Simulation summary

α-cristobalite SiO2(101) with 4.9 single silanols per nm², gain peak (mostly the antisymmetric C-H stretch of CH3 bonded to Al) in the infrared difference spectrum (after less before, reacting groups only, field normal to the surface, 20 cm-1 line width) of the step O-SiMe3* + AlMe2(OiPr) → O-AlMe(OiPr)* + SiMe4 (earlier: SiMe3(NMe2) binds at O-H and loses NMe2 as HNMe2), 1.6 nm² cell | r²SCAN+rVV10 (remark: not checked against measurements; the product may have lower forms) | IR band strength gained per cell, quoted for a single line with the same peak height 6.8 km/mol
H-terminated Si(100)-(2×1) (one H per dimer atom), gain peak (mostly the antisymmetric deformation of CH3 bonded to C; the higher in wavenumber of 2 such) in the infrared difference spectrum (after less before, reacting groups only, field normal to the surface, 20 cm-1 line width) of the step Si-H* + Hf(NEt2)4 → Si-Hf(NEt2)3* + HNEt2, lateral cell size 1.2 nm² | r²SCAN+rVV10 (remark: not checked against measurements; the product may have lower forms) | IR band strength gained per cell, quoted for a single line with the same peak height 9.1 km/mol